Ba2AlNbO6 (Fm-3m) / HSE06 (remark: doubtful) / hole conductivity effective mass (directional harmonic mean): 1.179 m₀
Ba2CaTaSe6 (#12) / OFR2 / mean density of states in a window of roughly ±0.2 eV centred on E_F: 0.514 states/eV per atom
Hg2GeTe4 (I-4), -3% biaxial strain in the (100) plane, other dimensions held / HSE06 / average nearest-neighbor distance: 2.654 Å / shortest Te–neighbor distance in the first coordination shell: 2.585 Å / maximum distance from Te to its first-shell neighbors: 2.837 Å
Pt3PdS8 (#166) / BEEF-vdW / electron band mass: 0.44 m₀
Rb3CoH6 (#225) / N12 / Poisson's ratio (Voigt–Reuss–Hill average): 0.248 / longitudinal sound speed in the polycrystalline material: 3.405 km/s / transverse elastic wave velocity in the polycrystal: 1.970 km/s / θ_D from elastic constants: 262.2 K
Mg4ZnCdO6 (#5) / HSE06 / onset energy of strong light absorption (abs. coeff. 10/μm): 5.274 eV / spectral reflectance at 589 nm: 8.123 % / refractive index at 589 nm: 1.797 / extinction coefficient at 589 nm: 0.000 / refractive index at 193 nm: 2.022 / extinction coefficient at 193 nm: 0.299
HfPtS4 (#1) / TASK / theoretical minimum vertical band gap: 1.506 eV
ScTi4Ga5 (#123) / PET-OMat-S (machine-learned potential) / frequency of the lowest Γ-point optical mode (negative values denote imaginary frequencies): 63.11 cm⁻¹